Simulation summary

## activated complex in the gas-phase reaction between CH<sub>3</sub>CH<sub>2</sub>SH and cyclic NHSiH<sub>2</sub>NHSiH<sub>2</sub> yielding CH<sub>3</sub>CH<sub>2</sub>SSiH<sub>2</sub>NHSiH<sub>2</sub>NH<sub>2</sub>, singlet path; second reactant: a molecular model of a silazane ring of two Si; surface modeled: silicon nitride
ωB97X-D3(BJ) results
d(H–S) of the breaking bond: 1.57 angstrom
bond order (Mayer) of the H–S bond undergoing cleavage: 0.61
d(Si–N) of the breaking bond: 1.89 angstrom
bond order (Mayer) of the Si–N bond undergoing cleavage: 0.78
interatomic distance R(H-N) of the incipient bond: 1.37 angstrom
MBO(H···N) for the bond being formed: 0.32

## first-order saddle point on the gas-phase potential energy surface for CH<sub>3</sub>CH<sub>2</sub>SH + Si(OH)(OSiH<sub>3</sub>)<sub>3</sub> → H<sub>2</sub>O + Si(OSiH<sub>3</sub>)<sub>3</sub>(SCH<sub>2</sub>CH<sub>3</sub>), singlet path; second reactant: a molecular model of a lone silanol; surface modeled: silica
ωB97X-D3(BJ) results
d(H–S) of the breaking bond: 1.77 angstrom
bond order (Mayer) of the H–S bond undergoing cleavage: 0.41
d(Si–O) of the breaking bond: 1.80 angstrom
bond order (Mayer) of the Si–O bond undergoing cleavage: 0.84
interatomic distance R(H-O) of the incipient bond: 1.11 angstrom
MBO(H···O) for the bond being formed: 0.56